Calculated properties

Calculations on the Al(N(CH3)2)2F surface species on the Al-terminated (10-11) facet of Ni2Al3 with detailed balance with unit sticking on rev-vdW-DF2 (remark: this method missed its lab check on binding energies) yield a log10 of the thermal desorption rate constant k_des in s⁻¹ at 200 °C of -14.8, a log10 of the thermal desorption rate constant k_des in s⁻¹ at 300 °C of -8.8 and a log10 of the thermal desorption rate constant k_des in s⁻¹ at 400 °C of -4.6.
With detailed balance with unit sticking on r2SCAN+rVV10//rev-vdW-DF2, we obtain for CH3OH adsorbed on the Al/Ru termination of RuAl(110) (remark: the same calculation in rev-vdW-DF2 missed its lab check on binding energies; the slab's lower magnetic state isn't used) a log10 of the thermal desorption rate constant k_des in s⁻¹ at 200 °C of 8.0, a log10 of the thermal desorption rate constant k_des in s⁻¹ at 300 °C of 9.3 and a log10 of the thermal desorption rate constant k_des in s⁻¹ at 400 °C of 10.2.
With detailed balance with unit sticking on r2SCAN+rVV10//rev-vdW-DF2, we obtain for SiCl2 on the (100) surface of rhodium (remark: the same calculation in rev-vdW-DF2 missed its lab check on binding energies; some starts fell apart, so it may be short-lived) a log10 of the thermal desorption rate constant k_des in s⁻¹ at 200 °C of -27.0, a log10 of the thermal desorption rate constant k_des in s⁻¹ at 300 °C of -19.4 and a log10 of the thermal desorption rate constant k_des in s⁻¹ at 400 °C of -14.1.